Within HSE06 hybrid DFT, RhO2(110) [Pa-3, No. 205] (6.8 Å thick) is found to have a density of states within about 0.2 eV of the Fermi level of 0.438 states/eV per atom.

A neutral Cd-on-Sn antisite in CdZn3Sn2O8 [R-3m] (28-atom cell) was studied in r2SCAN meta-GGA, where its net spin moment of the cell equals 2 μB and its largest spin moment on one atom equals 0.401 μB.